Computed values

| Formula | Symmetry | System | Functional | Remark | Result |
|---|---|---|---|---|---|
| Hg3SSe2 | P3m1 | at 4 GPa | r2SCAN meta-GGA | - | lattice constant a 4.212 Å; lattice constant c 20.76 Å; density 8.244 g/cm³; mean distance to the nearest neighbour 2.575 Å; shortest distance from Hg to its first shell of neighbours 2.516 Å; longest distance from Hg to its first shell of neighbours 2.635 Å |
| NOP | P3_2 | - | r2SCAN meta-GGA | - | lowest optical phonon at the zone centre (negative if imaginary) 168.8 cm⁻¹; mean lattice thermal conductivity at 300 K 17.21 W/(m K); lattice thermal conductivity across the c axis at 300 K 12.95 W/(m K); lattice thermal conductivity along the c axis at 300 K 25.73 W/(m K); mean lattice thermal conductivity at 300 K with a single isotope of each element 17.22 W/(m K) |
| AgInGeTe3S | P1 | - | DFT (PBEsol) | doubtful | hole mass (harmonic mean over directions) 0.243 m_e |
| Fr2PdH6 | Fm-3m | - | r²SCAN+SOC | - | calculated smallest direct gap 3.663 eV |
| ordered Hf0.5Zr0.5S2 | C2/m | uniaxial strain ∥ [010]: -3% | DFT-LDA | - | volume 21.1 Å³/atom |
| Ag2BiAsO6 | C2 | - | r2SCAN meta-GGA | - | volume 13.7 Å³/atom |
| CuMg3Zn2 | P4/mmm | - | DFT (PBEsol) | without LO-TO splitting | highest zone-center phonon frequency 256 cm-1 |
| ordered Cd0.5Hg0.25Zn0.25Se | Cm | ε_biax = +0.8% in the (001) plane | r2SCAN meta-GGA | - | volume 27.5 Å³/atom |
| Ba6Sr2MgCa3 | Imm2 | +0.75% uniaxial strain along [100] | HSE06 hybrid DFT | - | volume 54.1 Å³/atom |
| ordered KSbS0.5TeSe0.5 | P1 | - | r2SCAN meta-GGA | - | formation energy -0.71 eV/atom |
| Ac2Br2SSe | P-4m2 | (001)-plane biaxial strain: +1.5%, cell clamped out of plane | HSE06 hybrid DFT | - | calculated band gap 3.88 eV |
| CaLaO6TaZn | Cm | - | DFT (PBEsol) | - | calculated smallest direct gap 3.728 eV |